DFT results

Within rev-vdW-DF2, B2 on Si-terminated tetragonal WSi2(112) is found to have a shortest bond from adsorbate B to surface Si of 1.91 Å, a shortest bond from adsorbate B to surface W of 2.33 Å and a B-B bond length within the adsorbate of 1.58 Å.
BBB* on mixed Ru/Si-terminated RuSi(110) (CsCl structure) was studied in rev-vdW-DF2 (remark: the surface itself rearranges), where its shortest bond from adsorbate B to surface Si equals 1.94 Å, its shortest bond from adsorbate B to surface Ru equals 2.13 Å and its longest B-B bond length within the adsorbate equals 1.65 Å.